According to detailed balance with unit sticking on rev-vdW-DF2, ring fragment cyclo[CH(CH2CH3)CH2CH2CH2CH2] adsorbed on the Al-terminated RuAl(100) facet (remark: this method missed its lab check on binding energies) has a lg(k_des/s⁻¹) at T = 200 °C of 11.0, a lg(k_des/s⁻¹) at T = 300 °C of 11.9 and a lg(k_des/s⁻¹) at T = 400 °C of 12.5.